Calculated properties

Formula	Symmetry	System	Theory	Remark	Net spin moment of the cell [μB]	Largest spin moment on one atom [μB]
Al2Ga6NP7	Cm	neutral aluminum self-interstitial (Al_i), 48-atom host supercell	DFT (LDA)	doubtful	0.000	0.000